r2SCAN on r2SCAN+rVV10 geometries gives the reaction Zr-O + H2S → Zr-SH + H-O of one molecule with one Zr-O bond in non-crystalline ZrO₂ (for one representative 2.18 Å Zr–O bond, attacked Zr coordinated by 7 O, leaving O by 3 Zr, at 102° and 103° to the breaking bond) (remark: not checked against measurements; a learned potential made the glass; other bonds change too; the search is unsure in glasses with a metal) a pre-reaction complex (PRC) formation energy from the free gas molecule and the empty glass host of 3.97 eV.
r2SCAN+rVV10 predicts that the reaction Nb-O + H2S → Nb-SH + H-O of one molecule with one Nb-O bond in non-crystalline Nb₂O₅ (a single typical 1.94 Å bond between the attacked Nb (bound to 7 O) and the leaving O (bound to 2 Nb, bond angle 166°)) (remark: not checked against measurements; a learned potential made the glass; the search is unsure in glasses with a metal) has a pre-reaction complex (PRC) formation energy from the free gas molecule and the empty glass host of 0.40 eV.
PBE0-D3(BJ) on r2SCAN+rVV10 geometries gives the reaction Si-C + HCl → Si-Cl + H-C of one molecule with one Si-C bond in amorphous hydrogenated silicon carbonitride (a-SiCN:H) containing 21 at.% hydrogen (Si₄₆N₃₂C₂₆H₂₈ model) (at one 1.96 Å bond picked for a low transition state and as typical, with the attacked Si bonded to 2 N and 2 C, and the leaving C to 1 H and 3 Si at angles of 106°, 114° and 120° to the bond) (remark: not checked against measurements; the glass is a bond-switching model; this glass's gap and easiest reactions may be those of defects) a pre-reaction complex (PRC) formation energy from the free gas molecule and the empty glass host of -0.58 eV.
r2SCAN+rVV10 predicts that the reaction Si-H + HBr → Si-Br + H2 of one molecule with one Si-H bond in hydrogenated silicon-rich silicon nitride (SRN, a-SiN:H, H atomic fraction 13%) represented by Si₅₂N₅₆H₁₆ (for one typical 1.48 Å Si–H bond, with the attacked Si bonded to 1 H, 2 N and 1 Si, and the leaving H to 1 Si) (remark: not checked against measurements; the glass is a bond-switching model; other bonds change too; the molecule is no longer intact at the start) has a pre-reaction complex (PRC) formation energy from the free gas molecule and the empty glass host of -0.15 eV.
r2SCAN+rVV10 gives the reaction As-Se + NH3 → As-NH2 + H-Se of one molecule with one As-Se bond in non-crystalline As₂Se₃ (one scissile bond of 2.46 Å selected for a low-lying transition state, with 3 Se around the target As and 2 As around the leaving Se, whose other bond is at 91° to it) (remark: not checked against measurements; a learned potential made the glass) a pre-reaction complex (PRC) formation energy from the free gas molecule and the empty glass host of -0.30 eV.
r2SCAN+rVV10 gives the reaction Si-N + H2 → Si-H + H-N of one molecule with one Si-N bond in non-crystalline Si₄O₅N₂ (reacting bond 1.84 Å, picked for a low TS and a low product, attacked Si CN = 3 O + 1 N, leaving N CN(Si) = 3, angles to the bond 110°/142°) (remark: not checked against measurements; a learned potential made the glass) a pre-reaction complex (PRC) formation energy from the free gas molecule and the empty glass host of 0.31 eV.
PBE0-D3(BJ) on r2SCAN+rVV10 geometries predicts that the reaction Si-O + HCl → Si-Cl + H-O of one molecule with one Si-O bond in low-density non-crystalline SiO₂ (one scissile bond of 1.62 Å selected for a low-lying transition state, with 4 O around the target Si and 2 Si around the leaving O, whose other bond is at 129° to it) (remark: not checked against measurements; the glass is a bond-switching model) has a pre-reaction complex (PRC) formation energy from the free gas molecule and the empty glass host of -0.35 eV.
PBE0-D3(BJ) on r2SCAN+rVV10 geometries gives the reaction Si-O + H2S → Si-SH + H-O of one molecule with one Si-O bond in OSG (SiCOH) with one methyl group per Si atom (modeled as Si₂₂C₂₂O₃₃H₆₆) (at a typical Si–O–Si linkage of 149°, breaking bond 1.61 Å, target Si bonded to 3 O and 1 C, leaving O to 2 Si) (remark: not checked against measurements; the glass is a bond-switching model) a pre-reaction complex (PRC) formation energy from the free gas molecule and the empty glass host of -0.45 eV.
rev-vdW-DF2 on r2SCAN+rVV10 geometries predicts that the reaction In-O + H2 → In-H + H-O of one molecule with one In-O bond in non-crystalline In₂O₃ (reaction at one typical 2.11 Å bond, where the attacked In has 5 O ligands and the departing O binds 4 In at 99°, 117° and 126° to that bond) (remark: not checked against measurements; a learned potential made the glass; other bonds change too; the search is unsure in glasses with a metal) has a pre-reaction complex (PRC) formation energy from the free gas molecule and the empty glass host of 1.37 eV.
r2SCAN+rVV10 predicts that the reaction Ge-Ge + HCl → Ge-Cl + H-Ge of one molecule with one Ge-Ge bond in non-crystalline GeSe (one 2.6 Å Ge–Ge bond picked for a low transition state, attacked Ge bonded to 3 Se and 1 Ge, leaving Ge bonded to 2 Se and 1 Ge at 92° and 93° to the bond) (remark: not checked against measurements; a learned potential made the glass) has a pre-reaction complex (PRC) formation energy from the free gas molecule and the empty glass host of 0.03 eV.
PBE0-D3(BJ) on r2SCAN+rVV10 geometries gives the reaction Ge-O + CH3OH → Ge-OCH3 + H-O of one molecule with one Ge-O bond in amorphous GeO2 (at one 1.74 Å bond picked as typical, with the attacked Ge bonded to 4 O, and the leaving O to 2 Ge at an angle of 126° to the bond) (remark: not checked against measurements; a learned potential made the glass; other bonds change too) a pre-reaction complex (PRC) formation energy from the free gas molecule and the empty glass host of -0.42 eV.
rev-vdW-DF2 on r2SCAN+rVV10 geometries gives the reaction Si-C + CH3OH → Si-OCH3 + H-C of one molecule with one Si-C bond in carbon-bridged OSG (SiCOH) with bridging CH₂:O = 1:3 (model Si₃₂C₁₆O₄₈H₃₂) (site selected as typical, Si–C distance 1.86 Å, first shell of 2 O and 2 C for the attacked Si, 2 H and 2 Si for the leaving C, Si–C–neighbor angles 108°, 110°, 118°) (remark: not checked against measurements; the glass is a bond-switching model) a pre-reaction complex (PRC) formation energy from the free gas molecule and the empty glass host of -0.62 eV.
PBE0-D3(BJ) on r2SCAN+rVV10 geometries gives the reaction Sn-O + H2O → Sn-OH + H-O of one molecule with one Sn-O bond in non-crystalline SnO₂ (one scissile bond of 1.93 Å selected for a low-lying transition state, with 5 O around the target Sn and 2 Sn around the leaving O, whose other bond is at 128° to it) (remark: not checked against measurements; a learned potential made the glass; the search is unsure in glasses with a metal) a pre-reaction complex (PRC) formation energy from the free gas molecule and the empty glass host of -0.55 eV.
rev-vdW-DF2 on r2SCAN+rVV10 geometries gives the reaction C=C + NH3 → C(NH2)-CH of one molecule with one C=C bond in amorphous carbon hydrogenated to 36 at.% H (model composition C₉₆H₅₄) (at one 1.36 Å bond picked for a low transition state, with the attacked C bonded to 3 C, and the double bond's other C to 3 C at angles of 117° and 124° to the bond) (remark: not checked against measurements; the glass is a bond-switching model) a pre-reaction complex (PRC) formation energy from the free gas molecule and the empty glass host of 0.64 eV.
r2SCAN on r2SCAN+rVV10 geometries gives the reaction Al-N + CH3OH → Al-OCH3 + H-N of one molecule with one Al-N bond in non-crystalline AlN (at one 1.9 Å bond picked for a low transition state, with the attacked Al bonded to 4 N, and the leaving N to 5 Al at angles of 85°, 96°, 104° and 133° to the bond) (remark: not checked against measurements; a learned potential made the glass; other bonds change too; the search is unsure in glasses with a metal) a pre-reaction complex (PRC) formation energy from the free gas molecule and the empty glass host of 3.22 eV.
rev-vdW-DF2 on r2SCAN+rVV10 geometries predicts that the reaction Si-C + HCl → Si-Cl + H-C of one molecule with one Si-C bond in a-SiC:H with 42 at.% H (modeled as Si₄₀C₄₄H₆₀) (bond length 1.89 Å, site chosen for a low product, attacked atom Si (4 C), leaving atom C (1 H, 3 Si, at 84°, 113° and 116° to the bond)) (remark: not checked against measurements; the glass is a bond-switching model) has a pre-reaction complex (PRC) formation energy from the free gas molecule and the empty glass host of 0.11 eV.
r2SCAN+rVV10 predicts that the reaction Hf-O + HBr → Hf-Br + H-O of one molecule with one Hf-O bond in non-crystalline HfSiO₄ (one typical site: 2.11 Å bond, attacked Hf with 6 O neighbors, leaving O with 1 Si and 2 Hf neighbors, angles to the bond 92° and 135°) (remark: not checked against measurements; a learned potential made the glass; the search is unsure in glasses with a metal) has a pre-reaction complex (PRC) formation energy from the free gas molecule and the empty glass host of 1.47 eV.
r2SCAN+rVV10 gives the reaction Si-CH3 + CH3OH → Si-OCH3 + CH4 of one molecule with one Si-CH3 bond in porous organosilica glass (SiCOH) with Me/Si = 2/3 (simulation cell: Si₂₇C₁₈O₄₅H₅₄) (attack on Si bonded to 3 O and 1 C, cleaving one 1.84 Å bond to C that carries 3 H and 1 Si, at 111°, 111° and 112° to that bond, site chosen for low TS energy) (remark: not checked against measurements; the glass is a bond-switching model) a pre-reaction complex (PRC) formation energy from the free gas molecule and the empty glass host of -0.57 eV.
PBE0-D3(BJ) on r2SCAN+rVV10 geometries predicts that the reaction Ta-O + HBr → Ta-Br + H-O of one molecule with one Ta-O bond in non-crystalline Ta₂O₅ (a single typical 1.93 Å bond between the attacked Ta (bound to 5 O) and the leaving O (bound to 2 Ta, bond angle 135°)) (remark: not checked against measurements; a learned potential made the glass; other bonds change too; the search is unsure in glasses with a metal; includes a lasting rearrangement of the glass) has a pre-reaction complex (PRC) formation energy from the free gas molecule and the empty glass host of 2.67 eV.
r2SCAN on r2SCAN+rVV10 geometries predicts that the reaction Si-O + H2S → Si-SH + H-O of one molecule with one Si-O bond in non-crystalline Si₂N₂O (at one 1.63 Å bond selected for low transition-state and product energies, attacked Si coordinated by 3 O and 1 N, leaving O by 2 Si, Si–O–Si angle 120°) (remark: not checked against measurements; a learned potential made the glass) has a pre-reaction complex (PRC) formation energy from the free gas molecule and the empty glass host of 0.50 eV.
r2SCAN+rVV10 gives the reaction Si-O + HBr → Si-Br + H-O of one molecule with one Si-O bond in fluorosilicate glass (SiOF) with 7% F (modelled as Si36F8O68) (at one 1.62 Å bond picked for a low transition state, with the attacked Si bonded to 1 F and 3 O, and the leaving O to 2 Si at an angle of 122° to the bond) (remark: not checked against measurements; the glass is a bond-switching model) a pre-reaction complex (PRC) formation energy from the free gas molecule and the empty glass host of 0.04 eV.
r2SCAN+rVV10 gives the reaction B-O + HBr → B-Br + H-O of one molecule with one B-O bond in BPSG with an atomic ratio B:P:Si = 3:2:14 (modeled as Si₂₈B₆P₄O₇₅) (for one 1.36 Å bond taken as typical, with O (linking 1 B and 1 Si at 137°) displaced from the attacked B (3-fold coordinated by O)) (remark: not checked against measurements; the glass is a bond-switching model) a pre-reaction complex (PRC) formation energy from the free gas molecule and the empty glass host of 0.13 eV.
PBE0-D3(BJ) on r2SCAN+rVV10 geometries gives the reaction Si-Si + H2 → Si-H + H-Si of one molecule with one Si-Si bond in amorphous SiOₓ with x = 1.75 (modelled as Si40O70) (at one 2.33 Å bond picked for a low transition state and as typical, with the attacked Si bonded to 3 O and 1 Si, and the leaving Si to 2 O and 2 Si at angles of 103°, 113° and 114° to the bond) (remark: not checked against measurements; the glass is a bond-switching model) a pre-reaction complex (PRC) formation energy from the free gas molecule and the empty glass host of -0.12 eV.
r2SCAN+rVV10 gives the reaction S-S + HCl → S-Cl + H-S of one molecule with one S-S bond in non-crystalline GeS₂ (at one 2.06 Å bond picked for a low transition state, with the attacked S bonded to 1 S and 1 Ge, and the leaving S to 2 S at an angle of 107° to the bond) (remark: not checked against measurements; a learned potential made the glass) a pre-reaction complex (PRC) formation energy from the free gas molecule and the empty glass host of -0.16 eV.
rev-vdW-DF2 on r2SCAN+rVV10 geometries gives the reaction Zn-O + H2O → Zn-OH + H-O of one molecule with one Zn-O bond in non-crystalline ZnSnO₃ (one reaction site chosen for a low transition state: 2 Å bond, attacked Zn 4-fold coordinated by O, leaving O linked to 2 Zn and 1 Sn, making angles of 97° and 125° with the bond) (remark: not checked against measurements; a learned potential made the glass; other bonds change too; the search is unsure in glasses with a metal; includes a lasting rearrangement of the glass) a pre-reaction complex (PRC) formation energy from the free gas molecule and the empty glass host of -0.05 eV.
r2SCAN+rVV10 predicts that the reaction Te-O + H2O → Te-OH + H-O of one molecule with one Te-O bond in non-crystalline TeO₂ (one scissile bond of 2.11 Å selected for a low-lying transition state, with 4 O around the target Te and 2 Te around the leaving O, whose other bond is at 125° to it) (remark: not checked against measurements; a learned potential made the glass) has a pre-reaction complex (PRC) formation energy from the free gas molecule and the empty glass host of -0.54 eV.
r2SCAN+rVV10 predicts that the reaction Na-O + H2 → Na-H + H-O of one molecule with one Na-O bond in non-crystalline Na₂Si₂O₅ (at one 2.41 Å bond picked for a low transition state, with the attacked Na bonded to 4 O, and the leaving O to 1 Si and 4 Na at angles of 76°, 89°, 112° and 137° to the bond) (remark: not checked against measurements; a learned potential made the glass; the search is unsure in glasses with a metal) has a pre-reaction complex (PRC) formation energy from the free gas molecule and the empty glass host of 0.12 eV.
r2SCAN on r2SCAN+rVV10 geometries gives the reaction Ta-N + H2 → Ta-H + H-N of one molecule with one Ta-N bond in amorphous Ta3N5 (at one 2.15 Å bond picked as typical, with the attacked Ta bonded to 6 N, and the leaving N to 4 Ta at angles of 77°, 103° and 163° to the bond) (remark: not checked against measurements; a learned potential made the glass; other bonds change too; the search is unsure in glasses with a metal) a pre-reaction complex (PRC) formation energy from the free gas molecule and the empty glass host of 1.74 eV.
r2SCAN on r2SCAN+rVV10 geometries gives the reaction Se-Se + HBr → Se-Br + H-Se of one molecule with one Se-Se bond in non-crystalline GeSe₂ (at one 2.34 Å bond picked for a low transition state and for a low product, with the attacked Se bonded to 1 Se and 1 Ge, and the leaving Se to 1 Se and 1 Ge at an angle of 101° to the bond) (remark: not checked against measurements; a learned potential made the glass; counted from a lower form of the glass) a pre-reaction complex (PRC) formation energy from the free gas molecule and the empty glass host of -0.16 eV.
PBE0-D3(BJ) on r2SCAN+rVV10 geometries predicts that the reaction Si-O + CH3OH → Si-OCH3 + H-O of one molecule with one Si-O bond in non-crystalline La₂Si₂O₇ (at one 1.63 Å bond picked for a low transition state and for a low product, with the attacked Si bonded to 4 O, and the leaving O to 1 Si and 2 La at angles of 100° and 130° to the bond) (remark: not checked against measurements; a learned potential made the glass; other bonds change too; the search is unsure in glasses with a metal; includes a lasting rearrangement of the glass) has a pre-reaction complex (PRC) formation energy from the free gas molecule and the empty glass host of -0.16 eV.
r2SCAN+rVV10 gives the reaction Si-O + H2O → Si-OH + H-O of one molecule with one Si-O bond in amorphous TiSi2O6 (at one 1.66 Å bond picked for a low transition state, with the attacked Si bonded to 4 O, and the leaving O to 1 Si and 1 Ti at an angle of 142° to the bond) (remark: not checked against measurements; a learned potential made the glass; other bonds change too; the search is unsure in glasses with a metal; counted from a lower form of the glass) a pre-reaction complex (PRC) formation energy from the free gas molecule and the empty glass host of -0.47 eV.
rev-vdW-DF2 on r2SCAN+rVV10 geometries gives the reaction Al-O + HBr → Al-Br + H-O of one molecule with one Al-O bond in non-crystalline Al₃O₃N (one typical 1.84 Å Al–O bond, bonded neighbours: 4 O and 1 N for the target Al, 3 Al for the outgoing O, whose back-bonds lie at 95° and 122° to the bond) (remark: not checked against measurements; a learned potential made the glass; other bonds change too; the search is unsure in glasses with a metal) a pre-reaction complex (PRC) formation energy from the free gas molecule and the empty glass host of 3.98 eV.